Crystal & Space group & System & Functional & Remark & Result & experiment \\
\hline
intermetallic MgZn & P6$_{3}$/mmc, no. 194 & under uniaxial strain of +2.4% in the [0001] direction & PBE & - & average Poisson strain -0.587 % & - \\
SrPbZrTiO$_{6}$ & Pm, no. 6 & - & PBE & doubtful & effective mass of electrons 0.98 m₀ & - \\
ruthenium cobalt platinum silicide RuCo$_{2}$Pt$_{2}$Si$_{10}$ & I4mm, no. 107 & under 12 GPa pressure & PBE & - & average volume per atom 13.7 Å³/atom & - \\
magnesium zinc oxide MgZnO$_{2}$ & R3m, no. 160 & under 12 GPa pressure & PET-OMat-S (machine-learned potential) & - & average volume per atom 11.3 Å³/atom & - \\
gamma′-Ni$_{3}$Al & Pm$\bar{3}$m, no. 221 & - & RPBE & - & magnetic moment per atom 0.19 μ_B/atom & saturation moment per atom 0.0575 μB (L12) \\
monoclinic NaOH & - & under uniaxial strain of -0.8% in the [001] direction & GLLB-SC & - & theoretical electronic band gap 6.91 eV & - \\
In$_{2}$PSb & P3m1, no. 156 & - & RPBE & - & lowest zone-centre optic mode frequency (negative when imaginary) 40.09 1/cm & - \\
tantalum niobium carbide TaNbC & P$\bar{3}$m1, no. 164 & (11$\bar{2}$0) biaxial strain, ε = +0.75% & r2SCAN & - & total energy per atom referenced to zero strain 2.507 meV/atom; avg. in-plane stress (+ = tension) 3.686 GPa & - \\